First-principles data

(0001) face of beta-Si₃N₄ carrying 6.0 NH₂ and 6.0 NH groups per square nanometer, etch step (*N)2Si(OH)2 + HF(g) → (*N)SiF(OH)2 + *NH (HF breaking the Si-N back bond; once the site has reacted with 1 H2O; the site also has a dative bond to *NH2), 1.50 nm² surface cell; HSE06-D3(BJ)//r²SCAN+rVV10 (remark: not checked against measurements); adsorption energy ΔE_ads of the unreacted species (more negative = more strongly bound): -0.80 eV
Ge(111), with one H on each top Ge atom, etch step (*Ge)Ge(OH)3 + HCl(g) → *GeH + GeCl(OH)3(g) (HCl breaking the last Ge-Ge back bond), 1.25 nm² cell; RPBE//r²SCAN+rVV10 (remark: not checked against measurements); adsorption energy ΔE_ads of the unreacted species (more negative = more strongly bound): -0.13 eV; ΔE (separated reactants → separated products): -0.28 eV; adsorbed product complex energy with respect to the isolated reactants: -0.02 eV; desorption energy of the gas-phase product: -0.26 eV
α-cristobalite SiO₂(101) with a single-silanol density of 4.9 nm⁻², reaction O-GaEt2* + NH2 → O-GaEt(CH2CH2)* + NH3 (hydrogen abstraction by a radical; following O-H* + GaEt3 → O-GaEt2* + C2H6; the grafted Ga is bonded to one O and one OH of the surface), 1.63 nm² supercell; rev-vdW-DF2//r²SCAN+rVV10 (remark: not checked against measurements; no other adsorption site was searched); binding energy of the reactant to the surface (negative if bound): -0.53 eV
Si(100)-(2×1), with one H on each dimer atom, reaction Si-H* + Zr(NMe2)4 → Si-NMe2* + ZrH(NMe2)3 (ligand's swap with surface hydrogen), 1.18 nm² cell; r²SCAN+rVV10 (remark: not checked against measurements); binding energy of the reactant to the surface (negative if bound): -0.70 eV; ΔE_rxn (separated reactants → separated products): 0.42 eV; reaction energy ΔE from non-interacting reactants to adsorbed products, desorption not included: -0.62 eV; gaseous product desorption energy: 1.04 eV